1. BHCl2 adsorbed on Mo(110): detailed balance with unit sticking on r2SCAN+rVV10//rev-vdW-DF2 (remark: the same calculation in rev-vdW-DF2 missed its lab check on binding energies) log10 of the desorption rate constant in s⁻¹ (200 °C) -10.5, log10 of the desorption rate constant in s⁻¹ (300 °C) -5.7, log10 of the desorption rate constant in s⁻¹ (400 °C) -2.3
2. amorphous HfO2 with 6.7 F per nm², ligand transfer F* + AlH(CH3)2 → H* + AlF(CH3)2, which hands H to a top Hf atom (originally bonded to 5 F and 1 O), 1.19 nm² cell: r2SCAN+rVV10 (remark: one patch of a glass that a learned potential made; the surface is metastable, as it has a lower form) zero-point correction to the activation barrier (from the adsorbed state) -0.02 eV, zero-point correction to the transition-state energy (relative to the separated reactants) 0.09 eV, zero-point correction to the adsorption energy before reaction 0.12 eV, zero-point correction to the reaction energy (from the separated reactants to the separated products) 0.02 eV
3. additional N atom in a-TiSi, in one cell, at the highest saddle of the easiest endless path, with nearby atoms Si 1.81, Si 1.89, Ti 2.03, Ti 2.07, Ti 2.24 Å away, without zero-point energy: r²SCAN (remark: not checked against measurements; for H in metallic glasses such barriers are mostly above the measured ones; a learned potential made the glass) activation energy of permeation (per atom, from N2 gas) 0.21 eV, activation energy of diffusion 2.59 eV
4. amorphous InGaZnO4 (cooled at 3 K/ps), O atom (bonded to 2 Ga and 1 Zn; 3.70 Å from the defect) at interstitial H (charge -1; as a hydroxyl; nearest metals Ga at 2.2 Å, In at 2.5 Å, Zn at 2.6 Å, Ga at 2.7 Å and Ga at 2.8 Å): r²SCAN (remark: such values missed their lab check; a learned potential made the glass; it may ionize in a larger cell; metals trap two of the electrons, and in HSE06 such forms are almost never as stable as charge +1; includes a lasting rearrangement of the glass) quadrupole coupling C_Q of ¹⁷O 4.67 MHz, field-gradient asymmetry η 0.63
5. gas-phase reaction MoOCl4 + H2 → Mo(O)HCl3 + HCl: r2SCAN-D4//PBE0-D3(BJ) (remark: not checked against measurements) reaction enthalpy at 298 K 63.3 kJ/mol
6. gas-phase reaction Al(N(CH3)2)2Br → Al(N(CH3)2)(CH3N)Br + CH3: r2SCAN+rVV10//PBE0-D3(BJ) (remark: not checked against measurements) reaction enthalpy at 298 K 328.4 kJ/mol
7. SiN(CH$_3$)$_2$/PtSi(011), Si-terminated, axes b < a < c: r2SCAN+rVV10//rev-vdW-DF2 (remark: the same calculation in rev-vdW-DF2 missed its lab check) formation energy (against CH4(g), NH3(g), SiH4(g) and H2(g)) 0.76 eV
8. Si(111) with a monolayer of H (one on each outermost Si atom), etch step (*Si)SiH2(OH) + H2O(g) → *SiH + SiH2(OH)2(g) (H2O breaking the last Si-Si back bond), 1.15 nm² cell: HSE06-D3(BJ)//r2SCAN+rVV10 with a ωB97M-V cluster correction (remark: r2SCAN+rVV10 missed its lab check on barriers) activation barrier (from the adsorbed state) 1.40 eV, transition-state energy (relative to the separated reactants) 1.05 eV, reverse barrier (from the adsorbed products) 2.06 eV
9. an isolated pair of neutral S and Fe atoms, lowest electronic state found, classical scattering by the repulsive part of the potential, by centre-of-mass energy: scalar-relativistic ωB97M-V (remark: not checked against measurements) momentum-transfer cross section (at 100 eV) 2.91 Å², momentum-transfer cross section (at 300 eV) 1.78 Å², momentum-transfer cross section (at 1000 eV) 0.902 Å², momentum-transfer cross section (at 3000 eV) 0.420 Å²
10. hafnium tin carbide MAX phase, r2SCAN structure: r²SCAN mean Fermi velocity 7.94 ×10⁵ m/s
11. clean NiSi(010) surface (indexed in Pnma with b as the shortest axis), surface Si atom (bonded to 4 Ni, and to O of the adsorbate; 0.2 Å above the adsorbate-free surface's top heavy atom) beside intact adsorbed Co(CO)3(NO), coverage 0.89 per nm²: r2SCAN on r2SCAN+rVV10 geometries (remark: the thin slab distorts; the surface is metastable, as it has a lower form; partly dissociated, with a bond stretched by over 18%; a bond of the surface opens) Bader charge of Si (ground state) 1.25 e, Bader charge of Si (with the core hole, counting its charge) 0.55 e
12. gaseous MoO(OSiH2OSiH2F)F3: ωB97X-D3(BJ) dipole moment 3.47 D
13. an isolated pair of neutral Si and Ir atoms, lowest electronic state found, classical scattering by the repulsive part of the potential, by centre-of-mass energy: scalar-relativistic CCSD(T) (remark: not checked against measurements) momentum-transfer cross section (at 100 eV) 3.88 Å², momentum-transfer cross section (at 300 eV) 2.46 Å², momentum-transfer cross section (at 1000 eV) 1.29 Å²
14. Al(CH3)Cp adsorbed on Al-terminated γ-TiAl(110): rev-vdW-DF2 (remark: this method missed its lab check) formation energy (against Al(s), CH4(g) and H2(g)) 5.26 eV
15. freestanding (111)-oriented monoclinic Hf$_{0.5}$Zr$_{0.5}$O$_2$ (P21/c) thin film with a thickness of 5 cation layers, Hf and Zr in alternate planes, with 1 H2O taken up on each face per 49 Å² cell: r2SCAN+rVV10 (remark: not checked against measurements; sensitive to the arrangement of H) mean bond length of O bound to 2 cations (at the face with the higher vacuum level) 2.02 Å, mean Bader charge of O bound to 2 cations (at the face with the higher vacuum level) -1.29 e, mean bond length of O bound to 3 cations (at the face with the higher vacuum level) 2.14 Å, mean Bader charge of O bound to 3 cations (at the face with the higher vacuum level) -1.33 e, mean bond length of O bound to 4 cations (at the face with the higher vacuum level) 2.20 Å, mean Bader charge of O bound to 4 cations (at the face with the higher vacuum level) -1.35 e
16. amorphous HfO2 on monolayer MoS2, O atom (bonded to 3 Hf at 2.06 to 2.11 Å; 1.5 Å into the amorphous HfO2 from the interface) in a stack: r2SCAN ΔSCF on HSE06+D3(BJ) geometries (remark: atoms' shifts narrowly missed their lab check; one small model of the interface) core-level O 1s binding-energy shift (relative to the mean line inside the amorphous HfO2) -0.16 eV